Computed values

Within r2SCAN0, Al_Sc^{0} in Al2N3Sc (P-3m1) (36-atom cell) is found to have a calculated gap between the highest occupied and lowest unoccupied levels of 4.417 eV.
As3SbSe3Te3 (P1) was studied in PBEsol, where its calculated gap between the highest occupied and lowest unoccupied levels equals 0.102 eV.
Mg_Li (next to 6 Li, 3 P and 3 Sb) in LaLi3PSb (P3m1) (16.7% Mg) was studied in RPBE, where its calculated gap between the highest occupied and lowest unoccupied levels equals 0.000 eV.
Va_As^{0} in AsGa3P2 (I-4m2) (30-atom cell) was studied in LDA, where its calculated gap between the highest occupied and lowest unoccupied levels equals 0.000 eV.
Within PBE, Ge_Ga in Cu2GaInSe4 (I-4) (1 in 4) is found to have a calculated gap between the highest occupied and lowest unoccupied levels of 0.000 eV.
Within HSE06, S_Se^{0} (site 2 of 2) in Hg6SSe2Te3 (P3m1) (36-atom cell) is found to have a calculated gap between the highest occupied and lowest unoccupied levels of 0.000 eV.
Pd substituting for Cu in CuAgGa2Se4 (I-4) (1 in 4) was studied in optB86b-vdW, where its calculated gap between the highest occupied and lowest unoccupied levels equals 0.000 eV.
Within PBEsol+D3, Si_Ga (site 2 of 5) in AlGa5N6 (P3m1) (20% Si) is found to have a calculated gap between the highest occupied and lowest unoccupied levels of 0.000 eV.